compound; symmetry; system; theory; remark; result
Ca2LaAgF8; I4/mmm; -; r²SCAN; -; bulk modulus 83 GPa
ThScSn; P63/mmc; -; r²SCAN; -; bulk modulus 78 GPa
Zr2Ni6Cu; C2/m; (130)-oriented surface, treated as non-magnetic; r²SCAN; -; work function 4.25 eV
Na13Cd3; Amm2; (010)-oriented surface; r2SCAN+rVV10; -; surface energy 0.32 J/m²
GdMoO4Br; P-1; -; r²SCAN; the magnetic order is undecided; "largest atomic moment 6.87 μB; magnetisation 0.00 T; lead of parallel spins over the best other order 0.0 meV per magnetic atom"
Y3SbO7; Cmcm; -; r2SCAN, of the electrons alone, at long wavelengths; -; "birefringence 0.007; refractive index 1.981"
SrAs2S4; P1; -; r²SCAN; -; formation energy -0.79 eV per atom
LuCuGe; P-6m2; -; G0W0 from r2SCAN; -; "lifetime of electrons at 2 eV by G0W0 6.5 fs; inelastic mean free path of electrons at 2 eV by G0W0 3.6 nm; inelastic mean free path of electrons at 5 eV by G0W0 1.2 nm; lifetime of holes at 2 eV by G0W0 5.2 fs; inelastic mean free path of holes at 2 eV by G0W0 3.0 nm"